{"compound": "Pb6S5Se", "space_group": "P-3m1", "system": "(10-10) surface, 10.9 Å film", "method": "DFT (PBEsol)", "specific surface energy [J/m²]": 0.47}
{"compound": "alpha-Ga2O3", "space_group": "R-3c", "system": "(0001) surface, 6.8 Å film", "method": "PBE+D3(BJ)", "remark": "doubtful: it includes the strain energy of another functional's geometry", "specific surface energy [J/m²]": 1.23}